reaction MoO(PhEt)* → Mo(PhEt)* + O* on Mo(321) precovered with 13.2 O per nm², 1.67 nm² cell, PhEt: ethylbenzene | harmonic transition-state theory on optB88-vdW//rev-vdW-DF2 (remark: the same calculation in rev-vdW-DF2 missed its lab check on clean surfaces' barriers; the layer has a lower arrangement that the search missed; the barrier may be too high, as the path starts above the reactants' lowest state; may be too fast, as any rise to the separated fragments isn't counted) | log10 k_fwd (s⁻¹) at 200 °C -6.6 | log10 k_fwd (s⁻¹) at 300 °C -3.1 | log10 k_fwd (s⁻¹) at 400 °C -0.7